First-principles data

| Formula | Space group | Case | Theory | Result | experimental value |
|---|---|---|---|---|---|
| MgSe | Cmcm, #63 | - | r2SCAN+rVV10 | crystal density 3.89 g cm⁻³; energy relative to the most stable decomposition products 60 meV per atom; atomization energy per atom 3.67 eV/atom | MgSe (cubic): density = 4.2 g/cm³; MgSe (phase not stated): cohesive energy = 662 kJ/mol (heats of formation) |
| GeNbOBr5 | Cm, #8 | - | r2SCAN | crystal density 3.86 g cm⁻³; energy relative to the most stable decomposition products 86 meV per atom; atomization energy per atom 3.61 eV/atom | - |
| Li6Pd5As | P2/m | - | r2SCAN | crystal density 6.54 g cm⁻³; energy relative to the most stable decomposition products 33 meV per atom; atomization energy per atom 3.23 eV/atom; density of states at the Fermi energy 0.15 per eV per atom | - |
| chalcopyrite MgSiP2 | I-42d, #122 | - | r2SCAN+rVV10 | crystal density 2.29 g cm⁻³; energy relative to the most stable decomposition products -78 meV per atom; atomization energy per atom 3.95 eV/atom | density = 2.296 g/cm³ (chalcopyrite, X-ray) |
| Mg4P6N12Te | P63mc, #186 | - | r2SCAN | crystal density 2.95 g cm⁻³; energy relative to the most stable decomposition products 182 meV per atom; atomization energy per atom 4.56 eV/atom | - |
| wurtzite AlSb | - | - | r2SCAN+rVV10 | crystal density 4.23 g cm⁻³; energy relative to the most stable decomposition products 7 meV per atom; atomization energy per atom 3.50 eV/atom | AlSb (F-43m): cohesive energy = 652 kJ/mol (heats of formation); AlSb (zincblende, F-43m): density = 4.22 g/cm³ |
| TaSiAs | P4/nmm, #129 | - | r2SCAN | crystal density 9.78 g cm⁻³; energy relative to the most stable decomposition products -49 meV per atom; atomization energy per atom 5.68 eV/atom; density of states at the Fermi energy 0.24 per eV per atom | - |
| Ba4SrFeTa2O12 | C2/m, #12 | - | r2SCAN+U | crystal density 6.98 g cm⁻³; energy relative to the most stable decomposition products 40 meV per atom | - |
| TiO2 | C2/m, #12 | - | r2SCAN | crystal density 3.40 g cm⁻³; energy relative to the most stable decomposition products 25 meV per atom; atomization energy per atom 6.76 eV/atom | TiO2 (phase not stated): density = 4.2 g/cm³ (300 K), cohesive energy = 1913 kJ/mol (atomisation enthalpy at 298 K) |
| Cs2ZrBi2 | Ibam, #72 | - | r2SCAN | crystal density 5.13 g cm⁻³; energy relative to the most stable decomposition products -35 meV per atom; atomization energy per atom 2.87 eV/atom | - |
| KBiTeSe | R3m | - | r2SCAN+rVV10 | crystal density 5.71 g cm⁻³; energy relative to the most stable decomposition products 5 meV per atom; atomization energy per atom 2.98 eV/atom | - |
| LiGe | P4/mmm, #123 | - | r2SCAN | crystal density 4.27 g cm⁻³; energy relative to the most stable decomposition products 47 meV per atom; atomization energy per atom 2.98 eV/atom; density of states at the Fermi energy 0.27 per eV per atom | LiGe (I41/a): density = 3.75 g/cm³ |
| VO(AsO4) | P4/n, #85 | - | r2SCAN+U | crystal density 3.97 g cm⁻³ | - |
| Ta4CN3 | P-6m2, #187 | - | r2SCAN | crystal density 14.78 g cm⁻³; energy relative to the most stable decomposition products 100 meV per atom; atomization energy per atom 7.78 eV/atom; density of states at the Fermi energy 0.44 per eV per atom | - |
| SiPF7 | P1, #1 | - | r2SCAN+rVV10 | crystal density 2.41 g cm⁻³; atomization energy per atom 4.62 eV/atom | - |
| Cu3PSe3S | Cm | - | r2SCAN | crystal density 5.21 g cm⁻³; energy relative to the most stable decomposition products 11 meV per atom; atomization energy per atom 3.44 eV/atom | - |
| SrSn3S4 | R3, #146 | - | r2SCAN+rVV10 | crystal density 4.50 g cm⁻³; atomization energy per atom 4.07 eV/atom | - |
| Ti3O2NF3 | Cmmm | - | r2SCAN | crystal density 4.25 g cm⁻³; energy relative to the most stable decomposition products 43 meV per atom; atomization energy per atom 6.14 eV/atom; density of states at the Fermi energy 0.27 per eV per atom | - |
| Si2B | I41/amd, #141 | - | r2SCAN | crystal density 2.52 g cm⁻³; energy relative to the most stable decomposition products 189 meV per atom; atomization energy per atom 5.01 eV/atom; density of states at the Fermi energy 0.22 per eV per atom | - |
| Ti2RhIr3Zn2 | Pn-3m, #224 | - | r2SCAN | crystal density 13.44 g cm⁻³; energy relative to the most stable decomposition products 0 meV per atom; atomization energy per atom 5.69 eV/atom; density of states at the Fermi energy 0.10 per eV per atom | - |
| TlSnO3 | Pm-3m, #221 | - | r2SCAN+rVV10 | crystal density 9.29 g cm⁻³; energy relative to the most stable decomposition products 253 meV per atom; atomization energy per atom 4.08 eV/atom; density of states at the Fermi energy 0.35 per eV per atom | - |
| Sc3Zr2N5 | R-3m | - | r2SCAN | crystal density 5.53 g cm⁻³; energy relative to the most stable decomposition products 12 meV per atom; atomization energy per atom 6.85 eV/atom; density of states at the Fermi energy 0.20 per eV per atom | - |
| W2MoO7F2 | C2/m, #12 | - | PBEsol | crystal density 6.01 g cm⁻³; energy relative to the most stable decomposition products -18 meV per atom; density of states at the Fermi energy 0.24 per eV per atom | - |
| Al2Ti3Si2O13 | P31m, #157 | - | r2SCAN | crystal density 3.49 g cm⁻³; energy relative to the most stable decomposition products 80 meV per atom; atomization energy per atom 6.53 eV/atom | - |
| LiVO3 | R-3, #148 | - | r2SCAN+rVV10 | crystal density 3.69 g cm⁻³; energy relative to the most stable decomposition products -11 meV per atom; atomization energy per atom 5.58 eV/atom | LiVO3 (C2/c): density = 3.005 g/cm³ (single crystal, Archimedes) |
| Dy2MgPd2 | P4/mbm | - | r2SCAN | crystal density 8.52 g cm⁻³; energy relative to the most stable decomposition products -1 meV per atom; density of states at the Fermi energy 0.68 per eV per atom | - |
| Re8CuAl5 | P4mm, #99 | - | r2SCAN | crystal density 14.32 g cm⁻³; energy relative to the most stable decomposition products 32 meV per atom; atomization energy per atom 6.14 eV/atom; density of states at the Fermi energy 0.34 per eV per atom | - |
| NdPt2B2C | I4/mmm, #139 | - | r2SCAN | crystal density 11.89 g cm⁻³; energy relative to the most stable decomposition products 17 meV per atom; density of states at the Fermi energy 0.35 per eV per atom | - |
| Bi2O2Se | I4/mmm, #139 | - | r2SCAN | crystal density 9.43 g cm⁻³; energy relative to the most stable decomposition products -49 meV per atom; atomization energy per atom 3.60 eV/atom | - |
| La2InO2 | I4/mmm, #139 | - | r2SCAN | crystal density 5.93 g cm⁻³; energy relative to the most stable decomposition products 20 meV per atom; atomization energy per atom 5.85 eV/atom | - |
| Li2TaIrTe4 | P-3m1, #164 | spin polarization neglected | r2SCAN | crystal density 8.15 g cm⁻³; atomization energy per atom 3.96 eV/atom; density of states at the Fermi energy 0.181 per eV per atom | - |
| WO2 | P42/mnm, #136 | - | r2SCAN+U | crystal density 10.23 g cm⁻³; energy relative to the most stable decomposition products 44 meV per atom; density of states at the Fermi energy 0.05 per eV per atom | WO2 (monoclinic, P21/c): density = 10.8 g/cm³ (298 K) |